DFT results

At the HSE03 level, Sc3GaAlN5 in R3m (on the lattice of Sc3InAlN5) shows a calculated energy band gap of 1.72 eV.
At the PBEsol+U level, the lithium lanthanum vanadium oxide LiLaVO₄ in P4/nmm (antiferromagnetic order between adjacent (100) planes) shows a mean atomic volume of 11.6 Å3/atom.
According to DFT (LDA), the cesium silver chromium chloride Cs₂AgCrCl₆ in P3̄m1 (under uniaxial strain of -1% in the [112̄0] direction) has a mean atomic volume of 25.5 Å3/atom.
According to PET-OMat-S (machine-learned potential), CoAu₂Ag intermetallic in C2/m has an isotropic shear modulus μ (Hill approximation) of 25.30 GPa, a Young's modulus (Voigt–Reuss–Hill average) of 70.91 GPa, an isotropic Poisson ratio (VRH) of 0.401, an isotropic aggregate V_P of 3.288 km/s, a transverse wave speed c_T in a polycrystalline solid of 1.337 km/s and a Debye temperature (elastic) of 177.2 K.
At the DFT-PBE level, vanadium dioxide(B) (under biaxial strain of +1% in the (100) plane) shows a DOS near E_F (about ±0.4 eV) of 0.417 states/eV per atom, a near-E_F spin polarization of 92.52 %, a maximum local spin moment of 0.919 μ_B, an E_strained − E_unstrained of 1.805 meV/atom and an average in-plane normal stress (+ tensile, − compressive) of 2.320 GPa.
According to LAK, Ga₃AsP₂ in Imm2 has a calculated smallest direct gap of 2.394 eV.
According to DFT-PBE, BiSbO4 in Cmmm has a maximum distance from O to its first-shell neighbors of 2.107 Å.
According to DFT-PBEsol, ordered W₀.₂₅Mo₀.₇₅ in P2/m has a unit-cell edge length a of 2.712 Å, a lattice constant b of 4.437 Å, a c of 5.197 Å, a mass density of 12.72 g cm⁻³ and a nearest-neighbor distance averaged over all atoms of 2.710 Å.
According to HSE06@PBE, the tin zinc oxide SnZnO₂ in P4mm (external pressure of 2 GPa) has a calculated smallest direct gap of 2.170 eV.
According to DFT-PBEsol, the neodymium ruthenium iron silicide Nd₂Ru₃Fe₃Si₄ in P2/m has a mean atomic volume of 14.9 Å3/atom.
At the MACE-MPA-0 (machine-learned potential) level, a sheet of HfSSe (+1.6% biaxial strain in its plane) (remark: without LO-TO splitting) shows an ω_max(Γ) of 281 cm⁻¹.
According to SevenNet-0 (machine-learned potential), the indium silver oxide InAgO in P4/mmm (remark: doubtful: it relaxed to a cell whose proportions differ from the given one's by over 8%) has a mean atomic volume of 17.3 Å3/atom.
According to DFT-PBEsol, the hafnium tin nitride Hf₃Sn₃N₈ in R3 has a bulk elastic modulus of 112 GPa.
Experiment gives ZrSe2 (P-3m1) a band gap of 1.2 eV. According to r2SCAN+rVV10, ZrSe2 in P-3m1 has a calculated energy band gap of 0.60 eV.
Experimentally, Y2O3 (cubic, Ia-3) has a band gap of 5.6 eV. According to DFT-PBEsol, yttria (Y₂O₃) in P6/mmm (starting from the P321 structure) has a calculated energy band gap of 1.76 eV.
According to GFN1-xTB (tight binding), Ti₃CN₂ in P3̄m1 has a mean atomic volume of 9.4 Å3/atom.